DFT results

* a-SiO2 (4.1 OH/nm²), reaction O-H* + Ru(tmm)(CO)3 → O-Ru(CO)3(tmm·H)* (Ru(tmm)(CO)3 = tricarbonyl(trimethylenemethane)ruthenium) at a full inhibitor layer of (dimethylamino)trimethylsilane (bound by SiMe3(NMe2) + H* → SiC3H9* + C2H7N; 2.8 per nm²), less one molecule per cell,, 1.45 nm² cell: ωB97M-V//r2SCAN+rVV10 (remark: not checked against measurements; one patch of a glass that a learned potential made; the slab has a lower form) ΔE‡ relative to the separated reactants 0.99 eV, surface reaction barrier starting from the adsorbed state 1.71 eV, shift of the transition-state energy by the inhibitor, inhibited less uninhibited surface, each at its best site 0.86 eV, adsorbed-product state energy with respect to the isolated reactants -0.35 eV
* a-Al2O3 (7.2 OH/nm²), reaction Mo(C6H6)2 → Mo(C6H6)* + C6H6 at a full inhibitor layer of aniline (bound by aniline + OH* → C6H6N* + H2O; 4.5 per nm²), 1.11 nm² cell: r2SCAN+rVV10 (remark: not checked against measurements; a structure isn't fully relaxed; a surface atom is drawn up, over an unknown barrier; from a constrained structure, not a true saddle; one patch of a glass that a learned potential made; the slab has a lower form) ΔE‡ relative to the separated reactants 9.08 eV, surface reaction barrier starting from the adsorbed state 9.67 eV, shift of the transition-state energy by the inhibitor, inhibited less uninhibited surface, each at its best site 8.17 eV
* clean TiN(100) surface, reaction MoCl5 → MoCl4* + Cl* at a full inhibitor layer of hexafluoroacetylacetone (enol) (bound by Hhfac → C5HO2F6* + ½ H2; 2.8 per nm²), 1.78 nm² cell: optB88-vdW//r2SCAN+rVV10 (remark: not checked against measurements; an unconfirmed saddle) ΔE‡ relative to the separated reactants 0.44 eV, shift of the transition-state energy by the inhibitor, inhibited less uninhibited surface, each at its best site 5.51 eV
* bare ruthenium(0001), reaction Hf(NEtMe)4 → Hf(NEtMe)3* + NEtMe* (Hf(NEtMe)4 = tetrakis(ethylmethylamido)hafnium) at a full inhibitor layer of 3-hexyne (bound by hexyne → C6H9* + ½ H2; 3.2 per nm²), 1.57 nm² cell: rev-vdW-DF2//r2SCAN+rVV10 (remark: not checked against measurements; from a constrained structure, not a true saddle; the inhibitors move aside, over an unknown barrier) ΔE‡ relative to the separated reactants 4.13 eV, surface reaction barrier starting from the adsorbed state 4.83 eV, shift of the transition-state energy by the inhibitor, inhibited less uninhibited surface, each at its best site 6.45 eV
* B-doped silica glass with B/Si = 4/15 (simulated as Si30B8O72), reaction B-O + H2O → B-OH + H-O of one molecule with one B-O bond, lowest found in a search over such bonds: r2SCAN on r2SCAN+rVV10 geometries (remark: barely checked against measurements; the glass is a bond-switching model; probably about 0.2 eV too low, to judge by coupled cluster on molecules) barrier height ΔE‡ relative to the infinitely separated molecule and glass 0.44 eV
* amorphous Si3N4 with 4.3 NH2 and 4.3 NH per nm², reaction C11H19O2* + H2 → Hthd + H* at a full inhibitor layer of 2,2,6,6-tetramethyl-3,5-heptanedione (enol) (bound by Hthd + NH2* → C11H19O2* + NH3; 1.7 per nm²), 1.16 nm² cell: optB88-vdW//r2SCAN+rVV10 (remark: r2SCAN+rVV10 missed its lab check on layers' densities and losses; crowded by its periodic images; its edge-sharing tetrahedra may be unusually reactive; one patch of a glass that a learned potential made; the slab has a lower form) ΔE‡ relative to the separated reactants 1.86 eV, maximum activation energy from any minimum along the reaction path 1.75 eV
* bare tungsten(110), reaction HfCl4 → HfCl3* + Cl* at a full inhibitor layer of tris(dimethylamino)(methyl)silane (bound by SiMe(NMe2)3 → SiC5H15N2* + C2H6N*; 1.3 per nm²), less one molecule per cell,, 1.48 nm² cell: rev-vdW-DF2//r2SCAN+rVV10 (remark: not checked against measurements) ΔE‡ relative to the separated reactants -2.53 eV, surface reaction barrier starting from the adsorbed state 0.34 eV, shift of the transition-state energy by the inhibitor, inhibited less uninhibited surface, each at its best site 0.09 eV, adsorbed-product state energy with respect to the isolated reactants -2.59 eV
* bare copper(111), reaction Ru(EtCp)2 → Ru(EtCp)* + EtCp* (Ru(EtCp)2 = bis(ethylcyclopentadienyl)ruthenium) at a full inhibitor layer of butylamine (bound by BuNH2 → C4H10N* + ½ H2; 6.1 per nm²), less one molecule per cell,, 1.48 nm² cell: optB88-vdW//r2SCAN+rVV10 (remark: not checked against measurements; from a constrained structure, not a true saddle; the inhibitors move aside, over an unknown barrier) ΔE‡ relative to the separated reactants 5.48 eV, surface reaction barrier starting from the adsorbed state 6.51 eV, shift of the transition-state energy by the inhibitor, inhibited less uninhibited surface, each at its best site 5.71 eV